DFT results

At the HISS level, the Pd4Cu5 (110) surface (space group I4/mmm, #139) (11.3 Å film) shows an electronic density of states near the Fermi level (within about 0.2 eV) of 0.252 states/eV per atom.